Compound	Functional	Remark	Result
decomposition of surface-bound SiH3F to surface-bound SiH3 and fluorine adatom on W(110)	r²SCAN+rVV10//rev-vdW-DF2	the same calculation in rev-vdW-DF2 missed its lab check; it probably has a faster way to split	E_TS − E_IS, with the adsorbed reactant as initial state 0.73 eV; energy of the activated complex relative to the reactant in the gas phase -2.50 eV
the reaction CoF2* → CoF* + F* on Co(0001)	optB88-vdW//rev-vdW-DF2	the same calculation in rev-vdW-DF2 missed its lab check	E_TS − E_IS, with the adsorbed reactant as initial state 0.45 eV
decomposition of surface-bound CH3Cl to surface-bound CH3 and chlorine adatom on Ir(111)	RPBE//rev-vdW-DF2	a stray imaginary mode, so a lower structure may lie near; the program warned about an electronic state; the reactant is unbound in this method, so this means little	E_TS − E_IS, with the adsorbed reactant as initial state 1.27 eV
decomposition of surface-bound RhCl(PF3)2 to surface-bound Rh(PF3)2 and chlorine adatom on Rh(211)	r²SCAN+rVV10//rev-vdW-DF2	the same calculation in rev-vdW-DF2 missed its lab check; a bond is so stretched that an adsorbate may be little more than its pieces; it probably has a faster way to split; the slab's lower magnetic state isn't used	E_TS − E_IS, with the adsorbed reactant as initial state 0.07 eV